{"formula": "cubic ReBe2", "sg": "Fd-3m, cubic", "case": "ion: Be, by: vacancy", "xc": "the learned potential PET-MAD (on structures that it relaxed and DFT didn't)", "Be vacancy migration barrier from a machine-learned potential [eV]": 1.23, "MLIP migration energy for three-dimensional vacancy-mediated Be diffusion [eV]": 1.23}